DFT results

GaAlNP in Pmc2$_1$, O$_\text{N}$ defect, 1 in 8 | DFT-PBEsol | substitution energy: -1.88 eV
intermetallic Co$_5$Ag$_3$ in Cmmm | PET-OMat-S (machine-learned potential) | G$_{VRH}$: 51.28 GPa | Young's modulus E in the Hill approximation: 137.1 GPa | highest Γ-point phonon frequency of the simulation cell: 238.6 1/cm | ν$_H$: 0.337 | longitudinal wave velocity of the polycrystalline aggregate: 4.685 km/s | polycrystalline transverse sound velocity: 2.325 km/s